DFT results

* W₃NbS₅Te₃ (Cm, no. 8): LDA (remark: doubtful: it includes the strain energy of another functional's geometry) mixing energy relative to W₄S₅Te₃ and Nb₄S₅Te₃ in the Cm structure 3.785 meV/atom
* ordered WSe₁.₅S₀.₅ (Cm, no. 8), 2D slab, 1L: PET-OMAD-S+D3(BJ) (machine-learned potential) cleavage energy 0.91 J/m2
* Nb₂TiN₃ (010) surface (Cmcm, no. 63), 15.3 Å thick film: PBEsol E_surf 2.42 J/m2
* B₂AlAsSb₂ (112̄0) surface (P3m1, no. 156), 3.8 Å thick film: HSE06+D3(BJ) calculated band-gap energy 1.81 eV
* Al₄NiRhRu₂ (R3̄m, no. 166), neutral Rh-on-Ru antisite defect, 32-atom supercell, elemental reference states: PET-OMat-S (machine-learned potential) formation energy -0.69 eV
* cadmium monoxide (P4₂/mnm, no. 136), neutral O vacancy, 32-atom simulation cell, O-rich chemical potentials: SevenNet-l3i5+D3(BJ) (machine-learned potential) formation energy 2.70 eV
* InAs, (110) film, about 13 Å thick, with P for the outermost As: PBE+D2 ionization potential 4.98 eV
* HfSTe (P3m1, no. 156), 2D slab, 4-layer: PBE+D3(BJ) cleavage energy 0.45 J/m2
* ordered Ga₀.₄In₀.₆As (Cm, no. 8), neutral As vacancy (site 4 of 5), 40-atom supercell: LDA (remark: doubtful) total magnetic moment per cell 0.000 μ_B, maximum spin magnetic moment on a single atom 0.000 μ_B
* molybdenum (001) surface, 11.0 Å thick film: PBEsol nearest-neighbor distance averaged over all atoms 2.653 angstrom, height difference between the highest and lowest nuclei in the film 9.075 angstrom, minimum nearest-neighbour distance 2.609 angstrom
* ordered Si₀.₅Ge₀.₅ (001) surface (Pnma, no. 62), H-terminated 3.4 Å slab: rev-vdW-DF2 E_vac − E_CBM 3.51 eV
* In₂NAs (112̄0) surface (P3m1, no. 156), 5.8 Å thick film: PBEsol E_vac − E_CBM 4.64 eV
* VTiGe₄ (F222, no. 22): MACE-MPA-0 (machine-learned potential) E_form -0.30 eV atom⁻¹
* HfTi₂CN₂ (010) surface (Imm2, no. 44), 6.5 Å thick film: PBEsol density of electronic states g(E) within roughly 0.2 eV on either side of the Fermi level 0.350 states/eV per atom
* scandium orthotantalate (Cmc2₁, no. 36): r²SCAN calculated band-gap energy 4.09 eV
* Al₂InP₃ (010) surface (Imm2, no. 44), 12.0 Å thick film: PBE calculated band-gap energy 1.12 eV
* Al₄PN₂As (Amm2, no. 38): PET-OMat-S (machine-learned potential) E_form -0.68 eV atom⁻¹
* ordered HfSTe₀.₂₅Se₀.₇₅ (P1, no. 1): PBE+D3(BJ) (remark: doubtful: it relaxed to a cell whose proportions differ from the given one's by over 8%) average volume per atom 23.8 A^3/atom
* PtSeTe (P3m1): r²SCAN density of electronic states g(E) within roughly 0.4 eV on either side of the Fermi level 0.259 states/eV per atom
* FePd (R-3m), (11-20) surface, 9.5 Å film: r²SCAN (remark: doubtful: it includes the strain energy of another functional's geometry) E_surf 1.77 J/m2
* Co₅Fe (112̄0) surface (P6̄m2, no. 187), 4.9 Å thick film: PBEsol total magnetic moment per atom 1.91 Bohr magnetons per atom
* InGa4AlN6 (P3m1), neutral In-on-Ga antisite (site 3 of 4), 36-atom cell, from the pure elements: SCAN (remark: doubtful: it includes the strain energy of another functional's geometry) formation energy 1.09 eV
* Si₃H, 2D slab, Br substituted for the outermost H atoms: HSE06@PBE E_vac − E_CBM 4.14 eV
* MoW₂Si₆ (001) surface (C222, no. 21), 13.3 Å thick film: PET-OMat-S (machine-learned potential) E_surf 1.64 J/m2